First-principles data

compound; space group; system; functional; remark; result
Ta2NbN3; P-6; C substituting for N, 1 in 18; PBE; -; "lattice parameter along the a axis 5.237 Å; lattice constant c 2.923 Å; avg. dopant–NN distance (5 neighbors) 2.151 Å; volumetric strain based on volume per atom 0.256 %"
CaBe2Ge2; P4/nmm; (100) surface, 10.1 Å film; r2SCAN+D3(BJ); -; electron work function 4.15 eV
SnSi2; I41/amd; (101) surface, 8.0 Å film, hydrogen-capped; r2SCAN; -; ionization energy 4.57 eV
ZrAgZnC2; I-4m2; (100) surface, 8.1 Å film; revPBE; doubtful: it includes the strain energy of another functional's geometry; surface energy 0.65 J/m^2